Calculated properties

## WTiP2 (P6_3/mmc)
GGA-PBEsol results
atomic volume: 14 A^3/atom

## HgAl2S4 (I-4)
DD-r2SCANH with spin-orbit coupling results
calculated energy gap: 3.7 eV

## PbIn (I4_1/amd)
r²SCAN results
density: 9.23 g/cm^3
cohesive energy of the solid: 2.59 eV atom⁻¹
DOS at E_F: 0.46 per eV per atom

## Tl2Mo2O7 (P-1)
r2SCAN+rVV10 results
formation energy per atom: -1.9 eV atom⁻¹

## Lu2PS (I4_1/amd)
r²SCAN results
phonon-limited resistivity at 300 K along the most conductive direction (r2SCAN): 13.41 μΩ·cm
resistivity anisotropy ρ_max/ρ_min (r2SCAN): 1.33
ρ_ph(77 K) from Ziman's formula with r2SCAN: 2.31 μΩ·cm
r2SCAN relative temperature coefficient of the electron-phonon resistivity, d(ln ρ)/dT, at 300 K: 0.369 % per K
electron transport lifetime τ_tr at 300 K (Drude model, r2SCAN): 12.1 fs
plasma energy ħω_p (r2SCAN): 5.25 eV

## ordered In1.5Al0.5Te0.5Se2.5 (Pm)
r2SCAN+rVV10 results
magnetic moment per atom: 0.0 μB/atom

## Ir2Ce (Fd-3m)
r²SCAN results
formation energy per atom: -0.8 eV atom⁻¹

## CaCr2B6 (Immm)
r²SCAN results
density: 4.16 g/cm^3
formation energy ΔE_cp relative to the most competing phases: 9 meV per atom
cohesive energy of the solid: 5.57 eV atom⁻¹
DOS at E_F: 0.34 per eV per atom